Computed values

[BLYP] CaPdPO6 (space group P312): calculated band-gap energy = 0.00 eV